With PBE+D3(BJ), we obtain for InGaSe2 (space group R3m, no. 160) a C13 of 12.02 GPa, a C33 of 35.99 GPa and a C44 of 11.07 GPa. With rev-vdW-DF2, we obtain for PbGeS2 (space group Pmc21, no. 26) (under uniaxial strain of -1.5% in the [100] direction, other dimensions fixed) a mean nearest-neighbor separation of 2.503 Å, a shortest S–neighbor distance in the first coordination shell of 2.358 Å and a maximum first-shell S–neighbour separation r_max of 2.490 Å. With PBEsol, we obtain for FeNiO2 (space group C2/m, no. 12) (-0.5% uniaxial strain parallel to [010]) an a of 5.355 Å, a b of 2.827 Å, a unit-cell edge length c of 4.997 Å, a crystal density of 6.715 g/cm^3, a mean nearest-neighbor separation of 2.061 Å and a shortest O–neighbor distance in the first coordination shell of 2.054 Å. With GW (G0W0 from PBE), we obtain for Mg2SSe (space group P3m1, no. 156) a computed Eg (direct) of 4.332 eV.